First-principles data

Compound	Case	Method	Remark	Shortest bond length Ti-O [Å]	Longest bond length Ti-O [Å]	Shortest bond length Ti-O (to the surface) [Å]	Longest bond length Ti-O (to the surface) [Å]	Height above the adsorbate-free surface's top heavy atom [Å]
TiO2(001) (anatase, hydroxylated, terminal OH at 4.7 nm⁻²)	Ti atom (in C4H11O3Ti; bonded to 3 O, and to 2 O of the surface) of the adsorbed product of the step O-Ti(OEt)3* + H2O → O-Ti(OH)(OEt)2* + EtOH (earlier: Ti(OEt)4 monomer binds at O-H and loses OEt as EtOH), at a coverage of 0.78/nm²	r2SCAN+rVV10	the real surface's full reconstruction is left out; the product may have lower forms	1.78	1.98	1.84	2.13	0.9